Simulation summary

DFT (PBEsol) run on TiSi (titanium monosilicide) (space group Cmmm, orthorhombic), (100) slab, 5.4 Å thick layer finished: mean nearest-neighbour distance = 2.632 Å, height difference between the highest and lowest nuclei in the film = 3.667 Å, shortest interatomic contact = 2.628 Å
DFT (PBEsol) run on Ge5Si3 (space group P3m1) finished: a-axis lattice constant = 3.945 Å, lattice constant c = 12.92 Å
DFT-LDA run on Ti₂CN (space group R-3m, rhombohedral), neutral vacancy on the N sublattice (VN), 28-atom supercell, referenced to the pure elements finished: E_f = 3.14 eV
HSE06@PBE run on SnF₂ (tin difluoride) (space group P4₁2₁2, tetragonal), (001) slab, 6.3 Å thick layer finished: computed lowest direct band-gap energy E_dir = 4.166 eV